Simulation summary

Within r2SCAN, a Ti atom (bonded to 3 N at 2.02 to 2.08 Å, 1 O at 2.18 Å and 1 Hf at 2.87 Å; in the electrode's outer plane) in a stack of HfO2 (monoclinic, (001) orientation) between TiN(111) electrode layers (remark: one small model of the interface) is found to have a Bader charge of Ti (ground state) of 1.17 e.
Within r2SCAN on r2SCAN+rVV10 geometries, a surface Ti atom (bonded to 5 O, and to Cl of the adsorbate; 1.4 Å below the adsorbate-free surface's top heavy atom; one of 3 alike) beside the adsorbed product of the step HfCl4 → HfCl3* + Cl* on clean rutile-TiO2(110) slab (coverage 0.87 per nm²) (remark: the product may have lower forms) is found to have a Bader charge of Ti (ground state) of 2.30 e and a range of the initial-state Ti 2p3/2 shifts over the like atoms (highest less lowest) of 0.09 eV.
Within r2SCAN on r2SCAN+rVV10 geometries, a surface Ti atom (bonded to 6 Si, and to 2 O of the adsorbate; 0.1 Å above the adsorbate-free surface's top heavy atom) beside intact adsorbed RuO4 on clean C54-TiSi2(001) slab (coverage 0.64 per nm²) (remark: the thin slab distorts; the surface is metastable, as it has a lower form; partly dissociated, with a bond stretched by over 18%; at best metastable, as a reacted form is lower; a bond of the surface opens) is found to have a Bader charge of Ti (ground state) of 1.51 e and a Bader charge of Ti (with the core hole, counting its charge) of 1.11 e.
A surface Ti atom (bonded to 2 O and 3 N, and to N of the adsorbate; 1.0 Å below the adsorbate-free surface's top heavy atom; one of 2 alike) beside adsorbed atomic N on O-terminated TiN(111) (1 ML of O on the sites of the next N layer, with H on one third of the O atoms) (coverage 1.08 per nm²) was studied in r2SCAN on r2SCAN+rVV10 geometries (remark: an idealized termination; a bond of the surface opens), where its Bader charge of Ti (ground state) equals 2.02 e and its Bader charge of Ti (with the core hole, counting its charge) equals 1.65 e.
Within r2SCAN, a Ti atom (bonded to 5 N at 1.93 to 2.15 Å; 2.2 Å from the defect's centre; 0.3 Å into the electrode from the electrode's outer plane) at an O vacancy (1.9 Å into the amorphous Al2O3 from the electrode's outer plane) in a stack of metal-insulator-metal stack (amorphous Al2O3, TiN(001) electrodes, O excess of 5.2 atoms/nm²) (remark: one small model of the interface; the stack has a lower, rebuilt form) is found to have a Bader charge of Ti (ground state) of 1.89 e.
lone titanium atom on a free-standing one-layer 1H-WS2 membrane with a top-side S vacancy dimer (where it lands from above) was studied in r2SCAN+rVV10, where its Bader charge of Ti equals 1.16 e, its Hirshfeld moment of Ti equals 0.00 μB, its net spin moment equals 0 μB, its shortest Ti-W distance equals 2.57 Å and its shortest Ti-S distance equals 2.73 Å.